| compound | space group | functional | volume per atom [Å³/atom] |
|---|---|---|---|
| GeSiO4 | C2221 | MACE-MPA-0 (machine-learned potential) | 15.7 |
| Ta3CP2 | R32 | PET-OMAD-S (machine-learned potential) | 14.1 |
| YCu | Pm-3m | PBE | 21.1 |
| La4Al3GaO12 | R-3 | PBEsol | 11.0 |
| Hg2SeTe | Pmc21 | Stillinger-Weber (force field) | 30.8 |
| zinc zirconate | C2/m | rigid-ion Morse (force field) | 13.3 |
| CuAl7 | R-3m | PBE | 15.8 |
| Mn3Sn | P63/mmc | PBEsol | 13.2 |
| In3GaN4 | P-43m | PBE | 14.9 |
| Zn4Si3GeN8 | P1 | PET-MAD-S 1.6 (machine-learned potential) | 11.1 |
| Co2Cu | P-3m1 | PBEsol | 10.8 |
| CdHgAsI | R3m | PET-OMAD-S (machine-learned potential) | 32.8 |